{"compound": "MgF₂", "space_group": "P4₂/mnm", "system": "mode I cleavage on (001), rutile form, two Mg–F-terminated surfaces, layer spacing at the cut 1.52 Å before cleavage", "method": "HSE06 on r2SCAN geometries", "remark": "not checked against measurements", "relaxed cleavage energy (sum over both faces, 1×1 cell) [J m⁻²]": 2.07}